Calculated properties

AuRu₂Sc₃ (space group P4/mmm, #123), (110) surface plane, film thickness 9.2 Å; MGGAC; density of states within about 0.2 eV of the Fermi level: 0.642 states/eV per atom
CuRh₃Zn₂ (space group Cmmm, #65); PET-OMat-S (machine-learned potential); formation energy: -0.18 eV/atom
Co₂NiRu₃ (space group P3m1, #156), (112̄0) surface plane, film thickness 7.9 Å; GGA-PBEsol; work function: 4.53 eV
B₃KS₅ (space group P1, #1), aluminum replacing boron (Al_B) (site 2 of 3), 1 out of 12; M06-SX; computed widest gap near the Fermi level: 3.804 eV; computed gap between filled and empty levels: 3.804 eV